{"formula": "BiCu2SbS2H4", "sg": "#38", "xc": "PBEsol", "formation energy [eV atom⁻¹]": 0.24}
{"formula": "C18H4Cl4Sb4S4", "sg": "#2", "xc": "r²SCAN+rVV10", "remark": "doubtful: the cells may differ in a second way, such as a distortion that only some of them made, so their differences needn't come from the stated change", "calculated energy gap [eV]": 0.91}
{"formula": "PdHf", "sg": "#129", "xc": "r2SCAN", "second-order elastic constant C13 [GPa]": 115.4, "second-order elastic constant C33 [GPa]": 207.6, "second-order elastic constant C44 [GPa]": 74.20, "ν_VRH": 0.325, "longitudinal acoustic velocity (polycrystalline average) [km s⁻¹]": 4.108, "polycrystalline transverse sound velocity [km s⁻¹]": 2.094}
{"formula": "YSr2O3", "sg": "#164", "case": "P3m1 order with 33% unlike pairs", "xc": "SCAN+rVV10", "average DOS within approximately ±0.4 eV of the Fermi level [states/eV per atom]": 0.226}
{"formula": "ZnHg3S2Te2", "sg": "#156", "xc": "SevenNet-0 (machine-learned potential)", "second-order elastic constant C44 [GPa]": 8.46, "ν_VRH": 0.389, "longitudinal acoustic velocity (polycrystalline average) [km s⁻¹]": 2.785, "polycrystalline transverse sound velocity [km s⁻¹]": 1.188, "θ_D^el [K]": 128.5}
{"formula": "Ni4Pd4Si3Ge", "sg": "#107", "xc": "MN15-L", "calculated energy gap [eV]": 0.00}
{"formula": "Cu2AgPt2", "sg": "#107", "xc": "r2SCAN", "formation energy [eV atom⁻¹]": -0.02}
{"formula": "Cu2Mg2Ba3As4", "sg": "#164", "case": "+1% uniaxial strain along [11-20]", "xc": "HSE06", "calculated energy gap [eV]": 0.92}
{"formula": "Hf4MgN5", "sg": "#71", "xc": "PBEsol", "average DOS within approximately ±0.2 eV of the Fermi level [states/eV per atom]": 0.216, "VRH shear modulus G [GPa]": 180.0, "polycrystalline Young's modulus (Hill) [GPa]": 436.9, "ν_VRH": 0.214, "longitudinal acoustic velocity (polycrystalline average) [km s⁻¹]": 6.428, "polycrystalline transverse sound velocity [km s⁻¹]": 3.878}
{"formula": "NiFe2B", "sg": "#82", "case": "+4.5% uniaxial strain along [100], other dimensions held", "xc": "HSE06", "calculated energy gap [eV]": 0.00}
{"formula": "CuAgCs2Br6", "sg": "#139", "xc": "PET-MAD-S 1.6+D3(BJ) (machine-learned potential)", "VRH shear modulus G [GPa]": 12.69, "polycrystalline Young's modulus (Hill) [GPa]": 31.64, "second-order elastic constant C11 [GPa]": 45.03, "second-order elastic constant C12 [GPa]": 21.16, "second-order elastic constant C13 [GPa]": 7.01, "second-order elastic constant C33 [GPa]": 33.12}
{"formula": "Zn2Mg4STe5", "sg": "#156", "xc": "r2SCAN", "ρ [g/cm3]": 5.160, "nearest-neighbor distance averaged over all atoms [Å]": 2.837, "unit-cell edge length a [Å]": 4.080, "c lattice constant [Å]": 20.04, "avg. NN distance at the Zn site (6 neighbors) [Å]": 2.834}
{"formula": "ZnHg3Se2Te2", "sg": "#25", "xc": "r2SCAN", "VRH shear modulus G [GPa]": 15.53, "polycrystalline Young's modulus (Hill) [GPa]": 41.97, "ν_VRH": 0.351, "longitudinal acoustic velocity (polycrystalline average) [km s⁻¹]": 3.038, "polycrystalline transverse sound velocity [km s⁻¹]": 1.455, "θ_D^el [K]": 155.8}
{"formula": "SnHf2S6", "sg": "#164", "xc": "r²SCAN+rVV10", "ρ [g/cm3]": 5.476, "nearest-neighbor distance averaged over all atoms [Å]": 2.548, "unit-cell edge length a [Å]": 3.636, "c lattice constant [Å]": 17.70, "avg. NN distance at the Hf site (6 neighbors) [Å]": 2.540}
{"formula": "manganese hexafluorotitanate", "sg": "#2", "case": "-3% biaxial strain in the (010) plane, other dimensions held", "xc": "PET-OMat-S (machine-learned potential)", "ΔE vs. the undeformed cell [meV atom⁻¹]": 4.999, "average of the two in-plane principal stresses (tension taken as positive) [GPa]": -1.898}
{"formula": "cubic perovskite TaSrO3", "sg": "#221", "xc": "HSE06", "calculated energy gap [eV]": 0.00}